DFT results

crystal, symmetry, functional, remark, result
(110) inverse perovskite Rb₃AuO surface, -, r2SCAN meta-GGA, -, surface energy σ 0.2 J/m2
Fe(AsF6)2F, Pnma, r²SCAN+U+rVV10, -, calculated energy gap 3.5 eV
SrTiO₂, "P4/mmm, no. 123", r²SCAN+U, -, atomic volume 15 Å³/atom
Ca₃NbO₅, "P2₁/c, no. 14", r2SCAN meta-GGA, -, atomic volume 13 Å³/atom
Cr2WSe5, P63, r²SCAN+rVV10, the magnetic order is undecided, net spin moment 0.8 Bohr magnetons per atom
Na₂HfS₃, "Cmcm, no. 63", HSE06 hybrid DFT, -, calculated minimum direct band gap 2.19 eV; D_calc 3.66 g/cc; decomposition energy (negative if stable) 128 meV/atom
Ca₃LaAs₃, "R3c, no. 161", r²SCAN+rVV10, -, net spin moment 0.0 Bohr magnetons per atom
CuCd2O3, P21/c, r²SCAN+U, the magnetic order is undecided, net spin moment 0.0 Bohr magnetons per atom